Calculated properties

According to r2SCAN+rVV10, a surface In atom (bonded to 4 O, and to Cl of the adsorbate; 1.3 Å below the adsorbate-free surface's top heavy atom) beside reacted HCl (split into Cl (on In) and H (on O)) on amorphous InGaZnO4 with 6.9 OH per nm² (coverage 0.86 per nm²) (remark: one small patch, and a learned potential made the glass; the surface is metastable, as it has a lower form; other products may be lower) has a minimum In–O bond length of 2.03 angstrom, a maximum bond distance r_max(In–O) of 2.22 angstrom and an indium–chlorine bond distance to the adsorbate of 2.46 angstrom.